First-principles data

formula	system	method	remark	result
CH3CH2C adsorbed on Si/Ti-terminated C54-TiSi2(131) (axes a < b < c)	-	RPBE//rev-vdW-DF2	the same calculation in rev-vdW-DF2 missed its lab check	formation energy (against CH4(g) and H2(g)) 2.93 eV
interstitial H near the pseudomorphic Al0.5Ga0.5N/GaN(0001) interface	5.3 Å into the GaN from interface 1, the Ga face, (0001), of GaN against Al0.5Ga0.5N, bonded to 1 N at charge +1, bonded to 3 Ga at charge -1, Fermi level at the VBM of GaN, against H2 molecules	r2SCAN	one site in one model; not checked against measurements	formation energy (charge +1) -0.16 eV; formation energy (charge 0) 2.93 eV; formation energy (charge -1) 4.42 eV
NH2 adsorbed on Mo(110) precovered with 1.1 PhEt per nm²	1.75 nm² cell, PhEt: ethylbenzene	optB88-vdW//rev-vdW-DF2	the same calculation in rev-vdW-DF2 missed its lab check on clean surfaces	formation energy (against NH3(g) and H2(g)) -1.20 eV
nitrogen substituting for oxygen in amorphous gallium zinc oxide with Ga:Zn = 2:1	at an O site with original bond lengths of 1.83 and 1.94 Å (Ga–O) and 2.09 Å (Zn–O), E_F at the CBM, relative to ½N2 and ½O2	HSE06	a learned potential made the glass; not checked against measurements, and a related check on crystals missed; one site in one model	formation energy (charge -1) 3.43 eV
OH adsorbed on Si-terminated NbSi2(10-12)	-	r2SCAN+rVV10//rev-vdW-DF2	the same calculation in rev-vdW-DF2 missed its lab check	formation energy (against H2O(g) and H2(g)) -1.38 eV
CH3NH adsorbed on the Al/Rh termination of RhAl(110)	-	RPBE//rev-vdW-DF2	the same calculation in rev-vdW-DF2 missed its lab check	formation energy (against CH4(g), NH3(g) and H2(g)) 1.22 eV
fluorine substituting for oxygen in amorphous indium zinc oxide with In:Zn = 2:1	E_F at CBM, vs. ½F2 and ½O2, original O-site coordination: 1 Zn (1.90 Å) + 2 In (2.05, 2.08 Å)	HSE06	a learned potential made the glass; not checked against measurements; one site in one model	formation energy (charge +1) -1.44 eV
SiI2CH3 adsorbed on the Cu(111) surface	-	optB88-vdW//rev-vdW-DF2	the same calculation in rev-vdW-DF2 missed its lab check; some starts fell apart, so it may be short-lived	formation energy (against CH4(g), SiH4(g), HI(g) and H2(g)) -1.74 eV
Co(NO) adsorbed on the Al/Co termination of CoAl(110)	-	optB88-vdW//rev-vdW-DF2	the same calculation in rev-vdW-DF2 missed its lab check	formation energy (against Co(s), NH3(g), H2O(g) and H2(g)) 2.43 eV
chlorine substituting for oxygen in amorphous gallium zinc oxide with Ga:Zn = 5:1	O site, originally CN = 4 with r(O–Ga) = 1.90, 1.92 Å and r(O–Zn) = 2.01, 2.12 Å, E_C − E_F = 0, w.r.t. ½Cl2 and ½O2	HISS	a learned potential made the glass; not checked against measurements; one site in one model	formation energy (charge +1) 3.92 eV; formation energy (charge -1) 3.40 eV
N on O's site in amorphous Ga2O3	at an O site originally bonded to Ga at 1.85 Å, Ga at 1.85 Å, Ga at 1.96 Å, Fermi level at the conduction band minimum, against ½N2 and ½O2	r2SCAN	a learned potential made the glass; not checked against measurements, and a related check on crystals missed; one site in one model	formation energy (charge +1) 6.35 eV; formation energy (charge -1) 4.06 eV
further H atom added to Rh(111) with an existing H coverage of 6.0 atoms nm⁻²	in-plane cell area 1.01 nm²	optB88-vdW//rev-vdW-DF2	the same calculation in rev-vdW-DF2 missed its lab check on clean surfaces	formation energy (against H2(g)) -0.41 eV; change in adsorption energy from the clean surface (positive if weaker) 0.05 eV
SiF* on mixed Ru/Si-terminated RuSi(110) (CsCl structure)	-	optB88-vdW//rev-vdW-DF2	the same calculation in rev-vdW-DF2 missed its lab check	formation energy (against HF(g), SiH4(g) and H2(g)) -1.73 eV
F on O's site in amorphous In2O3	at an O site originally bonded to In at 2.06 Å, In at 2.13 Å, In at 2.21 Å, In at 2.44 Å, Fermi level at the conduction band minimum, against ½F2 and ½O2	HSE06 (relaxed in HSE06)	a learned potential made the glass; not checked against measurements; one site in one model	formation energy (charge +1) -1.24 eV
surface-bound Mo(HF)(NH)F3 on (001)-oriented, Mo/N-terminated beta-phase Mo2N	-	r2SCAN+rVV10//rev-vdW-DF2	the same calculation in rev-vdW-DF2 missed its lab check	formation energy (against Mo(s), HF(g), NH3(g) and H2(g)) -5.74 eV
V_O near the a-HfO2/a-In3GaZn2O8 interface	site with 1 Ga, 1 In and 1 Zn neighbors in amorphous In3GaZn2O8, 5.5 Å away from interface 2, electron chemical potential at the a-In3GaZn2O8 VBM, with respect to O2 molecules	HSE06	one site in one model; not checked against measurements	formation energy (charge +1) 1.06 eV; formation energy (charge 0) 3.29 eV
Ru(cyclo[C(CH2CH2)CHCHCHCH])(EtCp) adsorbed on Ru(10-11)	-	r2SCAN+rVV10//rev-vdW-DF2	the same calculation in rev-vdW-DF2 missed its lab check; some starts fell apart, so it may be short-lived	formation energy (against Ru(s), CH4(g) and H2(g)) 11.83 eV
oxygen vacancy (V_O) in a-InGaZnO4	mean over 6 sites with 1 In + 1 Ga + 2 Zn around the O site, Fermi level at the conduction band minimum, against ½O2	HSE06	a learned potential made the glass; not checked against measurements; some of its traps are shallow in r2SCAN, and may ionise in a larger cell	formation energy (charge 0) 3.73 eV
SiFI adsorbed on Ni/Si-terminated NiSi(111)	-	rev-vdW-DF2	this method missed its lab check; the surface itself rearranges; an adsorbate has partly split	formation energy (against HF(g), SiH4(g), HI(g) and H2(g)) -3.03 eV
Ti(cyclo[CCHCHCHCH])Cl3 adsorbed on Si-terminated TiSi(210) (axes b < c < a)	-	rev-vdW-DF2	this method missed its lab check; a bond is so stretched that an adsorbate may be little more than its pieces	formation energy (against Ti(s), CH4(g), HCl(g) and H2(g)) -1.02 eV
O-site F dopant in amorphous InGaZnO (In/Ga/Zn = 2/2/1)	O site, host d(O–In) = 2.10, 2.11, 2.16, 2.65 Å, E_F = E_CBM, μ = ½E(F2) and ½E(O2)	r2SCAN	a learned potential made the glass; not checked against measurements; one site in one model; in a larger cell the conduction band may take its electrons; includes a lasting rearrangement of the glass	formation energy (charge -1) -0.18 eV
Hf(NH)Cl3 adsorbed on Hf/N-terminated HfN(100)	-	r2SCAN+rVV10//rev-vdW-DF2	the same calculation in rev-vdW-DF2 missed its lab check	formation energy (against Hf(s), HCl(g), NH3(g) and H2(g)) -9.95 eV
W(CH3)2 adsorbed on the W(110) surface	-	rev-vdW-DF2	this method missed its lab check	formation energy (against W(s), CH4(g) and H2(g)) 0.87 eV
O-site F dopant in amorphous InGaZnO (In/Ga/Zn = 2/1/2)	E_F at CBM, vs. ½F2 and ½O2, original O-site coordination: 1 Zn (1.98 Å) + 2 In (2.08, 2.09 Å)	r2SCAN	a learned potential made the glass; not checked against measurements; one site in one model; in a larger cell the conduction band may take its electrons	formation energy (charge -1) 0.22 eV
TiCl* on γ-TiAl(110) with Al termination	-	optB88-vdW//rev-vdW-DF2	the same calculation in rev-vdW-DF2 missed its lab check	formation energy (against Ti(s), HCl(g) and H2(g)) -1.74 eV
SiI3(ads) on IrSi(011) (b < a < c setting) with outermost Si layer	-	rev-vdW-DF2	this method missed its lab check; some starts fell apart, so it may be short-lived	formation energy (against HI(g), SiH4(g) and H2(g)) -4.09 eV
N on O's site in amorphous In-Ga-Zn oxide (In:Ga:Zn = 3:1:2)	at an O site originally bonded to In at 2.08 Å, In at 2.09 Å, In at 2.12 Å, Fermi level at the conduction band minimum, against ½N2 and ½O2	HSE06 (relaxed in HSE06)	a learned potential made the glass; not checked against measurements, and a related check on crystals missed; one site in one model	formation energy (charge +1) 5.43 eV; formation energy (charge 0) 4.51 eV; formation energy (charge -1) 4.24 eV
monatomic nitrogen adsorbed on the (100) facet of CoSi terminated by both Co and Si after adsorption of 15.4 silicon atoms per square nanometer	in-plane cell area 1.17 nm²	RPBE//rev-vdW-DF2	the same calculation in rev-vdW-DF2 missed its lab check on clean surfaces; the surface itself rearranges	formation energy (against NH3(g) and H2(g)) -0.06 eV; change in adsorption energy from the clean surface (positive if weaker) -1.23 eV
cyclo[CCCHCHCH] adsorbed on Mo/Si-terminated tetragonal MoSi2(110)	-	rev-vdW-DF2	this method missed its lab check	formation energy (against CH4(g) and H2(g)) 4.70 eV
CH3CCCCH3 adsorbed on Co/Si-terminated CoSi2(110)	-	rev-vdW-DF2	this method missed its lab check	formation energy (against CH4(g) and H2(g)) 4.87 eV
atomic oxygen adsorbed on Si-terminated Mo3Si(110)	-	rev-vdW-DF2	this method missed its lab check	formation energy (against H2O(g) and H2(g)) -0.66 eV
PH on Ni-terminated δ-Ni2Si(100), axes b < a < c	-	RPBE//rev-vdW-DF2	the same calculation in rev-vdW-DF2 missed its lab check	formation energy (against PH3(g) and H2(g)) -0.78 eV